Calculations on Zn₄Al₅ (I4/mmm, #139) with DFT (r2SCAN) yield an imaginary part of the interband dielectric function at 3 eV of 9.4 and an imaginary part of the interband dielectric function at 5 eV of 1.4.